Computed values

orthorhombic WRu2Ir (Ama2) | r²SCAN | ρλ along the worst axis 11.9 ×10⁻¹⁶ Ω m²
tetragonal Be2SnGeAs4 (I-4) | r²SCAN | average volume of beryllium atoms by Bader partitioning 2.7 Å^3 | average volume of tin atoms by Bader partitioning 23.4 Å^3 | average volume of germanium atoms by Bader partitioning 19.0 Å^3 | average volume of arsenic atoms by Bader partitioning 30.1 Å^3
tetragonal MgVRh2 (P4/mmm) | r²SCAN | d(log moment)/d(log volume) 0.75 | bulk modulus 165 GPa
La3YCu2 (Pmc21) | r²SCAN | imaginary part of the interband dielectric function at 3 eV 8.4 | imaginary part of the interband dielectric function at 5 eV 6.0
Ni2PdSi4 (R-3m) | r²SCAN | ΔE_f -0.42 eV per atom
triclinic K4HfO4 (P-1) | r²SCAN | conduction-band effective mass 26° off the bc-plane normal 0.50 m_0 | effective mass of electrons (21° from the normal to the a–c plane) 0.54 m_0 | effective electron mass at 4° to the [101] direction 0.58 m_0
triclinic C14H17ClN2OS2 (P-1) | HSE06 | theoretical smallest direct gap 4.06 eV | theoretical band gap with SOC 4.01 eV
monoclinic CaNb2F12 (C2) | HSE06 | theoretical band gap 7.66 eV